Calculations on RbIO3 [Pmn21] with DFT (r2SCAN) yield an energy of formation of -1.0 eV/atom.
Calculations on Ta4Co4Ir5 intermetallic [I4/m] with DFT (r2SCAN) yield an energy of formation of -0.4 eV/atom.
Calculations on K3Tm3ZrS8 (potassium thulium zirconium sulfide) [R-3m] with r2SCAN+rVV10 yield an energy of formation of -2.1 eV/atom.
With DFT (r2SCAN), we obtain for InTaSe2 [P-6m2] an energy of formation of -0.7 eV/atom.